Simulation summary

| crystal | space group | case | method | result |
|---|---|---|---|---|
| Ta3Nb4 | I4/mmm | -1.5% biaxial strain in the (110) plane | HSEsol | average DOS within approximately ±0.2 eV of the Fermi level 1.114 states/eV per atom; E_strained − E_unstrained 4.969 meV per atom; mean in-plane stress (negative in compression) -3.386 GPa |
| SrNiP (strontium nickel phosphide) | P-6m2 | same cell size and shape as SrPtP | DFT (LDA) | average DOS within approximately ±0.2 eV of the Fermi level 0.774 states/eV per atom; mean Fermi speed 3.683 10⁵ m/s |